formula  space group  system  method  atomic volume [Å³/atom]
Ge3SiC2  P3m1  external pressure of 2 GPa  rVV10  15.6